## Ac2CoSnO6 (C2/m, no. 12), neutral actinium vacancy, 30-atom supercell
r²SCAN results
remark: not the ground state
average nearest-neighbor outward relaxation at the defect site: 0.347 Å
maximum host-atom displacement: 0.410 Å

## Sr2MgPd4Si3 (P-4m2, no. 115), neutral magnesium on the silicon site (5-fold site), 40-atom supercell
r²SCAN results
average nearest-neighbor outward relaxation at the defect site: 0.294 Å
maximum host-atom displacement: 0.339 Å

## Mg6Ga5Al (Immm, no. 71), neutral gallium vacancy (site 1 of 3), 36-atom supercell
r²SCAN results
average nearest-neighbor outward relaxation at the defect site: -0.048 Å
maximum host-atom displacement: 0.349 Å

## In2Ga3Al2N7 (Cm, no. 8), neutral nitrogen vacancy (next to 2 Al, 1 Ga and 1 In), 42-atom supercell
r²SCAN results
average nearest-neighbor outward relaxation at the defect site: 0.009 Å
maximum host-atom displacement: 0.267 Å

## Ta2Mo3 (R-3m, no. 166), neutral tantalum vacancy, 35-atom supercell
r²SCAN results
remark: doubtful: the result may have an error that comes from the set-up or the analysis
average nearest-neighbor outward relaxation at the defect site: -0.023 Å

## LiCd2AlSe4 (I-4, no. 82), neutral aluminum vacancy, 40-atom supercell
GGA-PBEsol results
average nearest-neighbor outward relaxation at the defect site: -0.330 Å
maximum host-atom displacement: 1.284 Å

## Ta2NbWS8 (P-6m2, no. 187), neutral sulfur vacancy (site 3 of 4), 36-atom supercell
r2SCAN+D3(BJ) results
average nearest-neighbor outward relaxation at the defect site: 0.202 Å
maximum host-atom displacement: 0.554 Å

## Au7Sb3 (P-1, no. 2), neutral gold vacancy (site 1 of 4), 30-atom supercell
GGA-PBEsol results
average nearest-neighbor outward relaxation at the defect site: -0.052 Å
maximum host-atom displacement: 0.230 Å

## Sn3GeSi8 (P3m1, no. 156), neutral tin vacancy (next to 3 Ge and 1 Sn), 48-atom supercell
r²SCAN results
average nearest-neighbor outward relaxation at the defect site: -0.528 Å
maximum host-atom displacement: 0.568 Å

## molybdenum oxytrichloride (P2_1/c, no. 14), neutral chlorine vacancy (site 2 of 3), 40-atom supercell
r2SCAN+rVV10 results
average nearest-neighbor outward relaxation at the defect site: -0.263 Å
maximum host-atom displacement: 2.741 Å

## BaPtZn (P6_3/mmc, no. 194), neutral platinum vacancy, 36-atom supercell
r²SCAN results
average nearest-neighbor outward relaxation at the defect site: 0.108 Å
maximum host-atom displacement: 0.108 Å

## Cd6SSe3Te2 (Cm), neutral Te vacancy (site 2 of 2), 24-atom cell
r²SCAN results
average nearest-neighbor outward relaxation at the defect site: -0.062 Å
maximum host-atom displacement: 0.838 Å

## CaPbTi2O6 (Amm2, no. 38), neutral titanium vacancy, 30-atom supercell
HSE06 results
average nearest-neighbor outward relaxation at the defect site: 0.404 Å
maximum host-atom displacement: 1.227 Å

## MoVS3Se (P3m1, no. 156), neutral molybdenum vacancy (next to 3 S and 3 Se), 36-atom supercell
r2SCAN+D3(BJ) results
average nearest-neighbor outward relaxation at the defect site: 0.008 Å
maximum host-atom displacement: 0.169 Å

## Ag6Zn6Sn (C2/m, no. 12), neutral zinc vacancy (site 2 of 3), 26-atom supercell
r²SCAN results
average nearest-neighbor outward relaxation at the defect site: -0.066 Å
maximum host-atom displacement: 0.136 Å

## Ba2BiNbO6 (I4/m, no. 87), neutral niobium on the bismuth site, 40-atom supercell
r²SCAN results
average nearest-neighbor outward relaxation at the defect site: -0.211 Å
maximum host-atom displacement: 0.323 Å